First-principles data

Task: estimate the ωB97X-D3(BJ) result for the abstraction reaction RuF5 + CH3 → RuF4 + CH3F in the gas phase.
Answer: Ru-F distance (reacting bond in the first reactant) 1.83 Å, Ru-F Mayer bond order (reacting bond in the first reactant) 0.89 and Hirshfeld charge on the Ru in the first reactant 1.02 e